Calculated properties

When single-layer CuInP2Se6 with the CuInP2S6 structure (at -4% biaxial strain, relaxed from a polar start, dipole pointing down) is calculated with r2SCAN+rVV10 (remark: not checked against measurements; it has no polar well), the shortest Cu-Se distance (Cu with 6 neighbors) is 2.61 Å, the longest Cu-Se distance (Cu with 6 neighbors) is 2.64 Å, the shortest In-Se distance (In with 6 neighbors) is 2.73 Å and the longest In-Se distance (In with 6 neighbors) is 2.74 Å.